(21-31)-oriented WC-type zirconium monotelluride surface
functional: r²SCAN+rVV10
surface energy: 1.19 J/m2